First-principles data

Within r2SCAN+rVV10, As1 O3 V1 [R-3] (remark: the magnetic order is undecided) is found to have a net moment of 0.0 μB per atom.
Within r2SCAN+U, Ag2 As2 Fe1 Mn3 Ni3 O24 P4 Pd1 [C2] is found to have a bulk modulus of 124 GPa.
Within r2SCAN meta-GGA, Nb1 S8 Ta3 [Imm2] is found to have a width of the clear window above the lowest plasmon of 0.00 eV, a width of the hyperbolic range of photon energy of 0.32 eV, a chroma C* of 10, a lightness L* of 56, a redness a* of 2 and a yellowness b* of -9.
N2 V1 Zn1 [I-42d] was studied in r2SCAN meta-GGA, where its bulk modulus equals 179 GPa.